Compound  Space group  Case  Theory  Remark  Surface energy per unit area [J/m2]  measured
β-Sn(100) surface  I4_1/amd  5.9 Å thin film  LDA  doubtful: it includes the strain energy of another functional's geometry  0.46  Sn (I41/amd): mean surface energy = 0.68 J/m² (at the melting point)
WNi(110) surface  P4/mmm  11.3 Å thin film  PET-OMat-S (machine-learned potential)  -  2.71  -
RuPb2(100) surface  P4_2/mnm  16.8 Å thin film  PW91  doubtful: it includes the strain energy of another functional's geometry  0.90  -
MgZnO2(11-20) surface  R3m  6.4 Å thin film  LDA  -  1.41  -
NiIn4(110) surface  Ccce  5.6 Å thin film  MACE-MPA-0 (machine-learned potential)  -  0.43  -
Hf4CP4(100) surface  I4/mmm  6.8 Å thin film  GGA-PBE  doubtful: it includes the strain energy of another functional's geometry  0.87  -
LiH(110) surface  Fm-3m  8.5 Å thin film  LDA  doubtful: it includes the strain energy of another functional's geometry  0.87  -
TaAs2(001) surface  C2/m  6.7 Å thin film  MACE-MPA-0+D3(BJ) (machine-learned potential)  -  2.35  -
Th2Al(101) surface  I4/mcm  6.7 Å thin film  r2SCAN+SOC  doubtful: it includes the strain energy of another functional's geometry  1.33  -
rock-salt ZnO(110) surface  Fm-3m  9.1 Å thin film  PET-MAD-S 1.6 (machine-learned potential)  -  1.75  -
epsilon-Ti2N(001) surface  -  7.6 Å thin film  r²SCAN  -  2.92  -
AuCuCd2Pb2(110) surface  F222  7.1 Å thin film  GGA-PBE  -  0.48  -